First-principles data

SnWO4 (I41md)
functional: r2SCAN
lattice constant a: 6.656 Å
lattice constant c: 6.502 Å

InGaAlN3 (P3m1)
functional: PBEsol
lattice constant a: 3.259 Å
lattice constant c: 8.082 Å

Sc2InN3 (P-3m1)
functional: PBEsol
lattice constant a: 3.222 Å
lattice constant c: 15.56 Å

CuZn2InSe4 (I-42m)
functional: r2SCAN
lattice constant a: 5.735 Å
lattice constant c: 11.50 Å

NbAlN2 (P-3m1), under +2.4% of biaxial strain in the (0001) plane (on the ordered crystal's own axes)
functional: PBE
lattice constant a: 2.977 Å
lattice constant c: 5.315 Å

Fe3Ni2 (Immm)
functional: PBEsol
lattice constant a: 2.619 Å
lattice constant b: 3.173 Å
lattice constant c: 13.14 Å
density: 8.666 g/cm³
mean distance to the nearest neighbour: 2.421 Å
shortest distance between two atoms: 2.409 Å

In2Ga3As3Sb2 (P1), Si-for-Sb substitution (SiSb) (next to 1 Ga and 3 In), on 1 of 6 sublattice sites
functional: r2SCAN
lattice constant a: 4.222 Å
lattice constant b: 4.221 Å
lattice constant c: 17.56 Å
mean distance from the doped site to its 4 nearest neighbours: 2.498 Å
change in volume per atom: -2.527 %

Pt2Sn3 (P6_3/mmc)
functional: PBEsol
lattice constant a: 4.357 Å
lattice constant c: 13.00 Å
experimental value: a = 4.335, c = 12.961 Å (D5_b)

GeSi5N8 (I-4), S-for-N substitution (SN) (next to 1 Ge and 2 Si), S doping level: 6.25%
functional: PBEsol
lattice constant a: 6.563 Å
lattice constant c: 6.727 Å
mean distance from the doped site to its 3 nearest neighbours: 2.199 Å
change in volume per atom: 4.670 %

4H-ZnS, at a (0001) biaxial strain of +1.6%
functional: PBEsol
lattice constant a: 3.847 Å
lattice constant c: 12.27 Å
experimental value: unstrained ZnS (4H, P63mc): a = 3.82, c = 12.48 Å

Ga2Al3AsSb4 (R3m)
functional: PBEsol
lattice constant a: 4.279 Å
lattice constant c: 52.47 Å
density: 4.685 g/cm³
mean distance to the nearest neighbour: 2.595 Å
shortest distance between two atoms: 2.467 Å

AlH3 (R-3c), Sn substituting for Al, under -1.6% of biaxial strain in the (0001) plane, 1 in 16
functional: PBE
lattice constant a: 4.419 Å
lattice constant c: 12.21 Å
mean distance from the doped site to its 6 nearest neighbours: 1.886 Å
change in volume per atom: 2.778 %

In4SeS3 (Pm), I substituting for S (site 1 of 3), 1 in 12
functional: PBEsol
lattice constant a: 4.311 Å
lattice constant b: 4.032 Å
lattice constant c: 11.02 Å
mean distance from the doped site to its 3 nearest neighbours: 3.027 Å
change in volume per atom: 0.646 %

filled skutterudite CeOs4P12, Si-for-P substitution (SiP), on 1 of 24 sublattice sites
functional: LDA
lattice constant a: 8.043 Å
mean distance from the doped site to its 4 nearest neighbours: 2.367 Å
change in volume per atom: 0.302 %

ZnCdIn4O8 (F-43m)
functional: PBEsol
lattice constant a: 9.078 Å

SrLaCuO4 (I4mm), N substituting for O (next to 1 Cu and 1 La), 5% N
functional: PBEsol
lattice constant a: 3.833 Å
lattice constant c: 12.28 Å
mean distance from the doped site to its 2 nearest neighbours: 2.135 Å
change in volume per atom: -0.084 %